Computed values

hafnium antimonide (Hf₂Sb) in I4/mmm, no. 139, (001) facet, thickness t = 9.4 Å | HSEsol | calculated bandgap energy: 0.00 eV
Ag3InTiSe4 in P-43m | SCAN | effective mass of electrons: 1.20 m_0
Li2TaO3 in C2/m, neutral Li vacancy (site 3 of 3), 36-atom cell | r2SCAN | net spin magnetization integrated over the cell: 1 Bohr magnetons | maximum spin magnetic moment on a single atom: 0.171 Bohr magnetons
titanium platinum nickel germanide (Ti₃Pt₂NiGe₃) in P3m1, no. 156 | r²SCAN+rVV10 | calculated bandgap energy: 0.91 eV